optB88-vdW//rev-vdW-DF2 gives the reaction 2 WOF4(g) + B2H6(g) → W(s) + WO2F2(g) + 2 BF3(g) + 3 H2(g) (remark: this method missed its lab check, putting depositions too far uphill) an electronic reaction energy of -2.66 eV, a reaction free energy with each gas at 1 bar (200 °C) of -4.70 eV, a reaction free energy with each gas at 1 bar (300 °C) of -5.07 eV and a reaction free energy with each gas at 1 bar (400 °C) of -5.43 eV.
optB88-vdW//rev-vdW-DF2 gives the reaction Ir(CH2CHCH2)(CO)3(g) + 7/2 H2(g) → Ir(s) + 3 CO(g) + 3 CH4(g) (remark: this method missed its lab check, putting depositions too far uphill) an electronic reaction energy of -1.49 eV, a reaction free energy with each gas at 1 bar (200 °C) of -2.30 eV, a reaction free energy with each gas at 1 bar (300 °C) of -2.54 eV and a reaction free energy with each gas at 1 bar (400 °C) of -2.76 eV.
optB88-vdW//rev-vdW-DF2 predicts that the reaction 1/2 Co2(CO)8(g) + 4 N2O(g) → Co(s) + 4 CO2(g) + 4 N2(g) (remark: this method missed its lab check, putting depositions too far uphill) has an electronic reaction energy of -10.90 eV, a reaction free energy with each gas at 1 bar (200 °C) of -13.22 eV, a reaction free energy with each gas at 1 bar (300 °C) of -13.67 eV and a reaction free energy with each gas at 1 bar (400 °C) of -14.12 eV.